{"formula": "amorphous InGaO_x (In/Ga = 1/5)", "case": "In atom (bonded to 5 O at 2.06 to 2.41 Å), pristine, quenched model 1", "xc": "HSE06 on r2SCAN geometries", "remark": "such values missed their lab check, which had only other elements; a learned potential made the glass; the sign means little, as η is near 1", "quadrupole coupling C_Q of ¹¹⁵In [MHz]": -137}
{"formula": "low-density a-InGaZnO4 (ρ = 5.53 g/cm³)", "case": "In atom (with a share of the trapped electrons; neighbours O at 2.09, 2.23, 2.31 and 2.42 Å; nearest metal Zn at 2.79 Å; 1.69 Å from the defect) at an O vacancy holding one H (charge -1; as H on metal; the missing O was bonded to 2 In and 1 Zn; nearest metals Zn at 1.7 Å, In at 1.7 Å, In at 2.3 Å, Zn at 3.2 Å and In at 3.3 Å)", "xc": "HSE06 on r2SCAN geometries", "remark": "such values missed their lab check, which had only other elements; a learned potential made the glass; metals trap two of the electrons, and in HSE06 such forms are almost never as stable as charge +1", "quadrupole coupling C_Q of ¹¹⁵In [MHz]": -249, "field-gradient asymmetry η": 0.58}
{"formula": "non-crystalline In–Ga–Zn oxide with [In]:[Ga]:[Zn] = 4:2:3", "case": "In atom (neighbours O at 2.12, 2.12, 2.22, 2.23 and 2.41 Å; H at 1.78 Å; nearest metal Ga at 3.33 Å; 1.78 Å from the defect) at an O vacancy holding two H (charge 0; as two H on metals; the missing O was bonded to 3 In; nearest metals In at 2.0 Å, In at 2.2 Å, In at 2.3 Å, Ga at 3.0 Å and Zn at 3.1 Å)", "xc": "HSE06 on r2SCAN geometries", "remark": "such values missed their lab check, which had only other elements; a learned potential made the glass", "quadrupole coupling C_Q of ¹¹⁵In [MHz]": 289, "field-gradient asymmetry η": 0.84}
{"formula": "non-crystalline In–Ga–Zn oxide with [In]:[Ga]:[Zn] = 3:1:2", "case": "In atom (bonded to 5 O; 3.92 Å from the defect) at an O vacancy holding one H (charge +1; as H on metal; the missing O was bonded to 3 In; nearest metals In at 2.0 Å, In at 2.0 Å, In at 2.2 Å, Ga at 3.5 Å and Zn at 3.7 Å)", "xc": "LAK on r2SCAN geometries", "remark": "such values missed their lab check, which had only other elements; a learned potential made the glass", "quadrupole coupling C_Q of ¹¹⁵In [MHz]": 202}